Hg solute occupying a host-atom site in the Σ5 (210)/[001] symmetric tilt GB of fcc Al, one Hg atom per 0.18 nm² of GB area, tension normal to the GB at 0 K, lateral lattice parameters fixed, 32-site bicrystal, minimum width 4.0 Å, GB spacing 15 Å, strain relative to the length of the clean bicrystal
functional: DFT-r2SCAN
distance between the Al-Al neighbours that the load stretches most (at 0% strain): 2.62 Å
maximum void radius (center to nearest nucleus) at 0% strain: 2.4 Å